DFT results

According to GGA-PBEsol, Fe2Co (P-3m1, No. 164) has a magnetic moment per atom of 2.27 μ_B/atom.